Calculated properties

When HgZnS2 (P3m1) is calculated with r2SCAN, the reciprocal of the direction-averaged inverse hole effective mass is 0.303 m0.
When Al<sub>3</sub>PdSc<sub>2</sub> (No. 166) is calculated with r2SCAN (remark: without LO-TO splitting), the maximum zone-center phonon frequency (no LO-TO splitting) is 442 1/cm.
When Sr<sub>2</sub>CsSbO (No. 123) is calculated with r2SCAN, the density ρ is 4.828 g/cc, the nearest-neighbor distance averaged over all atoms is 2.881 Å, the unit-cell edge length a is 5.280 Å, the length of lattice vector c is 5.501 Å and the average nearest-neighbor distance at the 2-coordinate Cs site is 2.750 Å.
When Pd<sub>2</sub>RhSc (No. 123) is calculated with PBEsol, the cell volume per atom is 15 Å³ per atom.
We ran SevenNet-0+D3(BJ) (machine-learned potential) on RuNO2F6 (Cmmm) (at 4.5 GPa) and found that its minimum optical phonon frequency ω<sub>min</sub> at the Γ point (imaginary modes negative) is -54.04 1/cm.
When B<sub>3</sub>N<sub>2</sub>As (No. 119) is calculated with r2SCAN (remark: without LO-TO splitting), the maximum zone-center phonon frequency (no LO-TO splitting) is 1009 1/cm.
We ran LDA on Bi2Te3-type In<sub>2</sub>Te<sub>3</sub> (uniaxial strain ∥ [0001]: -2.4%) and found that its average DOS within approximately ±0.2 eV of the Fermi level is 0.300 states/eV per atom.
When TaP2 (Immm) is calculated with PBEsol (remark: doubtful), the electron-phonon coupling parameter is 0.130 and the mean free path of electrons at 300 K is 18.93 nm.
We ran PET-OMat-S (machine-learned potential) on WFeCoSi (F-43m) and found that its E<sub>f</sub> is -0.1 eV/atom.
When SnSi2Ge2 (Cm) (at 1 GPa) is calculated with PET-OMAD-S (machine-learned potential) (remark: without LO-TO splitting), the maximum zone-center phonon frequency (no LO-TO splitting) is 394 1/cm.
When AlCoPtTi (No. 216) is calculated with r2SCAN (remark: not the ground state), the density ρ is 9.783 g/cc, the nearest-neighbor distance averaged over all atoms is 2.627 Å, the unit-cell edge length a is 6.067 Å and the average nearest-neighbor distance at the 8-coordinate Pt site is 2.627 Å.
We ran LDA on TaRu3AlZn (I4/mmm) and found that its E<sub>f</sub> is -0.4 eV/atom.